product complex of the gas-phase protolysis Ni(EtCp)2 + HI → Ni(EtCp)I + EtCpH, triplet; EtCpH: 1-ethylcyclopentadiene by ωB97M-V//ωB97X-D3(BJ) (remark: not checked against measurements) → H − H(separated reactants) at 298 K -56.5 kJ/mol
product complex of the gas-phase reaction MoO2Br2 + Si(OH)3(Si(OH)3) → MoO2(Si(OH)3)Br + SiBr(OH)3, singlet; second reactant: a molecular model of an oxygen vacancy, which is an Si-Si bond; surface modeled: silica by PBE0-D3(BJ)//ωB97X-D3(BJ) (remark: not checked against measurements) → H − H(separated reactants) at 298 K -66.6 kJ/mol
precursor complex in the gas-phase ligand metathesis of TiH3I with BH3 giving TiH4 and BH2I, spin multiplicity 1 by r2SCAN-D4//ωB97X-D3(BJ) (remark: not checked against measurements) → H − H(separated reactants) at 298 K -262.3 kJ/mol
post-reaction complex of the gas-phase protolysis SiH3N(CH3)2 + H2O2 → SiH3OOH + HN(CH3)2, spin multiplicity 1 by ωB97M-V//ωB97X-D3(BJ) (remark: not checked against measurements) → H − H(separated reactants) at 298 K -72.5 kJ/mol
the reactant complex of the gas-phase ligand exchange ScH2Cl + BH3 → ScH3 + BH2Cl, singlet by PBE0-D3(BJ)//ωB97X-D3(BJ) (remark: not checked against measurements) → H − H(separated reactants) at 298 K -262.5 kJ/mol
reactant complex of the gas-phase protolysis TiCpCl3 + HCOOH → Ti(HCOO)Cl3 + CpH, spin multiplicity 1 by PW6B95-D3(BJ)//ωB97X-D3(BJ) (remark: not checked against measurements) → H − H(separated reactants) at 298 K -30.0 kJ/mol
pre-reactive complex for the silylation reaction MoF5 + SiHCl3 → Mo(SiCl3)F4 + HF in the gas phase, spin-1/2 state by PBE0-D3(BJ)//ωB97X-D3(BJ) (remark: not checked against measurements) → H − H(separated reactants) at 298 K -21.0 kJ/mol
precursor complex in the gas-phase ligand metathesis of WH(O)2Cl with BH3 giving WH2(O)2 and BH2Cl, spin multiplicity 1 by r2SCAN-D4//ωB97X-D3(BJ) (remark: not checked against measurements) → H − H(separated reactants) at 298 K -152.5 kJ/mol